DFT results

Compound & Symmetry & Case & Functional & Remark & Result \\
\hline
reduced-density amorphous SiO2 & - & one Kr atom, at the migration bottleneck of one glass model, inside a ring with 8 Si and 8 O members, centred 2.36 Å from the nearest atom before gas insertion, tightest contact 2.78 Å from guest Kr to host O & transition-state theory on r2SCAN+rVV10 & not checked against measurements; the glass is a bond-switching model; may hold only below about 10^5 Pa; uncertain by an order of magnitude or more; a real film may be far more permeable & log₁₀[P/(mol m⁻¹ s⁻¹ Pa⁻¹)] (that cell, dilute gas, 25 °C) -31.5 \\
MgSiO3 in non-crystalline form & - & reaction Si-O + H2O → Si-OH + H-O of one molecule with one Si-O bond, local environment of one typical 1.61 Å bond: 4 O around the attacked Si, 1 Si and 3 Mg around the departing O, with angles of 82°, 99° and 113° to the bond at the latter & PBE0-D3(BJ) on r2SCAN+rVV10 geometries & a learned potential made the glass; the attacked bond doesn't fully break & computed supercell bandgap at the Γ point in the transition state 6.23 eV; computed Eg (supercell, Γ, product state) 6.23 eV \\
interstitial O in a stack of monoclinic HfO2(010) between Mo(110) electrodes with 5.6 more O per nm² & - & in monoclinic HfO2, 10.1 Å from the outermost electrode plane at interface 1, 9.4×10¹³ cm⁻² & LAK & one site in one model; the defect moves or rebonds away from this site; includes a wider rearrangement of the stack; a lone defect's would differ; only one void was searched; not checked against measurements & defect formation energy for electrons exchanged with the electrode Fermi level, with respect to O2 molecules -1.56 eV \\
La,F-codoped polar orthorhombic HfO2 (Pca2₁) with La on 3.12% of cation sites and F on 1.56% of anion sites & - & zero external stress, single Hf31LaO63F SQS cell, concerted ferroelectric switching by O migration across the cation layers via Pbcm & r2SCAN & the same calculation in r2SCAN+rVV10 missed its lab check; real films switch at far lower fields & theoretical intrinsic coercivity from the steepest slope of the polarization-reversal path, forward 17.7 MV/cm; theoretical intrinsic coercivity from the steepest slope of the polarization-reversal path, backward 17.7 MV/cm \\
fcc Cu Σ9 (114)[1-10] symmetrical tilt grain boundary with Cl impurity & - & 1 solute atom per 1.08 nm² & r2SCAN & only its sign was checked against measurements & Rice-Wang embrittlement energy per solute atom, signed negative for embrittlers and positive for cohesion enhancers, solute at its lowest-energy site on either fracture surface -3.46 eV; W_sep(segregated) − W_sep(clean), solute at the lowest-energy site on either fracture surface -0.51 J m-2 \\
SiH2(NHtBu)2 adsorbed on Si(111), with one H on each top Si atom & - & coverage 0.65 per nm², intact & ωB97M-V//r2SCAN+rVV10 & not checked against measurements & adsorption energy E_ads (negative = exothermic) -0.60 eV \\
antiferrodistortive TiSrO3 & - & zirconium at the titanium position, charge 0, atom: Sr with 12 O at 2.63 to 2.92 Å, 3.4 Å from the defect & HSE06 ΔSCF on r2SCAN geometries & such values missed their lab check, which had only other elements & ΔEB(Sr 3d) relative to the perfect crystal 0.07 eV \\
3C-SiC & No. 216 & chlorine at the carbon position, 3C polytype, charge +2, spin 1/2, about Td symmetry, nucleus: C with 4 Si at 1.88 to 1.89 Å, 3.27 Å from the atom with the most spin, mean of 12 alike & HSE06 & the cell is far too small for this state & isotropic HFCC for ¹³C 2.80 MHz; ¹³C anisotropic hyperfine parameter b (A∥ = a + 2b) -0.02 MHz; local spin population from Voronoi analysis 0.003 electrons; p-projected spin magnetization within the atom's PAW sphere -0.001 electrons \\
reaction CF3OCF=CF2(g) + e⁻ → CF3OCCF2⁺(g) + F(g) + 2e⁻ & - & parent molecule: perfluoro(methyl vinyl ether) & CCSD(T)//ωB97X-D3(BJ) & - & thermochemical threshold at 0 K 14.21 eV \\
gas-phase reaction GeHI3 → GeHI2 + I & - & - & CCSD(T)//PBE0-D3(BJ) & - & bond-breaking enthalpy at 298 K 246.6 kJ/mol \\
amorphous Si3N4 with 4.3 NH2 and 4.3 NH per nm² & - & reaction NH2* + CF3COOH → O2CCF3* + NH3, 1.16 nm² cell, gas at 10 Pa & transition-state theory on optB88-vdW//r2SCAN+rVV10 & r2SCAN+rVV10 missed its lab check on sticking probabilities; its edge-sharing tetrahedra may be unusually reactive; one patch of a glass that a learned potential made; the slab has a lower form & log10 of the net rate per site in s⁻¹ at 150 °C, ignoring competing reactions 3.5; log10 of the net rate per site in s⁻¹ at 250 °C, ignoring competing reactions 2.7; log10 of the net rate per site in s⁻¹ at 350 °C, ignoring competing reactions 2.2; log10 of the net rate per site in s⁻¹ at 450 °C, ignoring competing reactions 1.8 \\
Al2SiO5-covered GaN(0001) & - & Si atom (bonded to 4 O at 1.56 to 1.69 Å; 4.6 Å into the amorphous Al2SiO5 from the interface at the N face (000-1) of GaN) in a stack & r2SCAN ΔSCF on HSE06 geometries & atoms' shifts narrowly missed their lab check; one small model of the interface; the frozen core made Si's shifts 12% too large in test molecules & core-level shift (CLS) of Si 2p from its mean binding energy at interior sites of the amorphous Al2SiO5 0.10 eV \\